DFT results

* B1 SnC: PET-MAD-S 1.6 (machine-learned potential) E − E(R3m) 515.0 meV/atom